Calculated properties

With r2SCAN, we obtain for WRh (Pnma) a total magnetic moment per atom of 0.00 μB per atom.

Calculations on SrTaOF5 (Pmmn, no. 59) with r2SCAN yield a total magnetic moment per atom of 0.00 μB per atom.